Simulation summary

Calculations on the (10-14) surface of Sc5N4 [R-3m] with r²SCAN yield a surface energy γ of 1.8 J m⁻².

With r²SCAN, we obtain for the (21-30) face of hafnium nickel antimonide (Hf6NiSb2) [P-62m, hexagonal] (non-spin-polarized) a surface energy γ of 1.8 J m⁻².

Calculations on the (041) face of intermetallic BaIrIn2 [Cmcm, orthorhombic] with r²SCAN+rVV10 yield a surface energy γ of 0.9 J m⁻².

Calculations on the (100) face of scandium oxide (Sc2O) [I4_1/amd, tetragonal] with r²SCAN yield a surface energy γ of 1.3 J m⁻².

Calculations on the (111) face of vanadium boride (V2B) [I4/m, tetragonal] with r²SCAN yield a surface energy γ of 3.7 J m⁻².

With r²SCAN, we obtain for the (111) face of cesium silver yttrium bromide (Cs2AgYBr6) [Fm-3m, cubic] a surface energy γ of 0.1 J m⁻².

With r²SCAN, we obtain for the (210) face of AuBe5-type Cu5Zr a surface energy γ of 1.9 J m⁻².

With r²SCAN, we obtain for the (201) face of hafnium titanium nitride (HfTi3N) [Pm, monoclinic] a surface energy γ of 2.1 J m⁻².

With r²SCAN+rVV10, we obtain for the (102) face of magnesium gallium tin arsenide (MgGa2SnAs4) [I-42m, tetragonal] a surface energy γ of 0.8 J m⁻².

With r²SCAN, we obtain for the (100) surface of BiScO4 [I41md] (remark: may be polar) a surface energy γ of 1.2 J m⁻².

With r²SCAN, we obtain for the (201) face of intermetallic Ca3PtZn2 [Pnma, orthorhombic] a surface energy γ of 0.6 J m⁻².

Calculations on the (10-11) surface of NbSn [P63/mmc] with r²SCAN (remark: perhaps lowered by a distortion) yield a surface energy γ of 0.3 J m⁻².